Q: What does DD-PBE0 on HSE06 geometries give for the silicon–gallium complex (Si(Al)–Ga(Al)) in θ-Al2O3 in C2/m (charge state 0, total spin 1/2, Al sites with CN = 4 (avg. Al–O 1.77 Å) and CN = 4 (avg. 1.77 Å), point group ≈ C1) (remark: this charge is never the stable one)?
A: The N↑ − N↓ summed over all Al atoms is 0.04 electrons, the N↑ − N↓ summed over all Ga atoms is 0.24 electrons, the N↑ − N↓ summed over all O atoms is 0.45 electrons and the N↑ − N↓ summed over all Si atoms is 0.26 electrons.

Task: estimate the DD-PBE0 on HSE06 geometries result for the vacancy–hafnium complex (V(N)–Hf(Al)) in AlN (spin-1/2 center with charge +1, near-Cs symmetry).
Answer: N↑ − N↓ summed over all Al atoms 0.39 electrons, N↑ − N↓ summed over all Hf atoms 0.35 electrons and N↑ − N↓ summed over all N atoms 0.25 electrons